With r²SCAN+rVV10, we obtain for cesium nickel bromide (CsNiBr<sub>3</sub>) (Pm-3m, No. 221) a modulus of rigidity of 24.6 GPa and an elastic modulus of 61 GPa.